Computed values

At the optB88-vdW level, BaPdZn2 (space group R-3m) ((0001)-plane biaxial strain: +2.4%) (remark: without LO-TO splitting) shows a highest Γ-point phonon frequency of 144 cm^-1. According to MACE-MPA-0 (machine-learned potential), Lu4S (space group R-3m) (on the lattice of Sc4S) has a min. optical phonon freq. at Γ (imag. as negative) of 38.40 cm^-1. According to DFT-r2SCAN, purple plague (AuAl2) (space group Fm-3m) (+2.4% biaxial strain in the (001) plane, other dimensions held) has a D(E) averaged from about 0.2 eV below to about 0.2 eV above EF of 0.301 states/eV per atom, a ⟨vF⟩ of 11.10 10⁵ m/s, a strain-induced change in total energy of 15.62 meV per atom and a mean in-plane stress (negative in compression) of 5.429 GPa. According to DFT-PBEsol, Sr5BaO6 (space group C2/m) (remark: without LO-TO splitting) has a highest Γ-point phonon frequency of 421 cm^-1. At the DFT-HSE06 level, LiGaSTe (space group Cc) shows a formation energy of -0.93 eV per atom. According to mBEEF, ZrRu3B (space group Pm-3m) has a formation energy of -0.51 eV per atom. According to DFT-HSE06, L12 Mn3Ge (space group Pm-3m) (+2.4% uniaxial strain along [001]) has a calculated band gap of 0.00 eV. When unstrained Mn3Ge (phase not stated) is measured, the band gap is 0 eV (a metal, no gap). At the MACE-MPA-0 (machine-learned potential) level, K2TlAsCl6 (space group R3) shows a C44 of 6.55 GPa, a Poisson's ratio νH in the Hill approximation of 0.311, a longitudinal acoustic velocity (polycrystalline average) of 2.628 km/s, a polycrystalline shear wave velocity of 1.377 km/s and a θD from elastic constants of 142.6 K. According to PET-OMat-S (machine-learned potential), Sr2Mg2PdPtSi4 (space group C222) (remark: without LO-TO splitting) has a highest Γ-point phonon frequency of 378 cm^-1. According to PBEsol+DMFT, NiCu2 (space group I4/mmm) has a largest persistent d-electron local moment in the paramagnet of 0.210 μB, a highest instantaneous on-site magnetic moment of the d electrons of 0.988 μB and a m*/m_band of 1.661. According to DFT-r2SCAN, TiNbRh2Pt2Zn2 (space group C222) has a D(E) averaged from about 0.2 eV below to about 0.2 eV above EF of 0.347 states/eV per atom. At the DFT-PBEsol level, VMnFeSn (space group F-43m) shows a V/N of 12.9 Å^3/atom. At the DFT-HSE06 level, TaNb3Mo4 (space group Pmmm) shows a θD from elastic constants of 350.9 K. According to EAM (force field), ZrTiTa2Mo6 (space group Amm2) has a V/N of 16.7 Å^3/atom. According to DFT-r2SCAN, Ir3NiSi2 (space group P-4m2) has a lattice constant a of 3.914 Å, a lattice parameter c of 5.551 Å, a crystallographic density Dx of 13.50 g/cc and an average nearest-neighbor distance of 2.398 Å. According to DD-r2SCANH, Sr2AlNbO6 (space group Fm-3m) (+1% biaxial strain in the (110) plane) has a calculated smallest direct gap of 5.386 eV. At the BEEF-vdW level, CuSc3As2Te2 (space group P-4m2) (remark: without LO-TO splitting) shows a highest Γ-point phonon frequency of 260 cm^-1. At the DD-r2SCANH level, ullmannite-type IrSbS shows a calculated band gap of 2.06 eV. At the optB88-vdW level, CdI2-type SiS2 (+1% strain along the [11-20] axis, no transverse cell relaxation) shows a strain-induced change in total energy of 0.995 meV per atom and a uniaxial tensile stress (negative in compression) of 1.848 GPa. At the TPSSh level, Li2ThGeSe4 (space group P2/m) (in the Li2ThSnSe4 lattice) shows a calculated band gap of 1.94 eV. At the optB88-vdW level, Cs3TaSe2Po2 (space group Fmm2) (remark: without LO-TO splitting) shows a highest Γ-point phonon frequency of 272 cm^-1. At the PET-MAD-S 1.6 (machine-learned potential) level, Ca2AuO2I (space group R-3m) shows an incompressibility of 57 GPa. At the AK13 level, InAl5P3Sb3 (space group P3m1) shows an electron effective mass of 0.26 mₑ. According to DFT-HSE06, L12 FePt3 ((001)-plane biaxial strain: -0.8%) (remark: not the ground state) has a calculated band gap of 0.00 eV.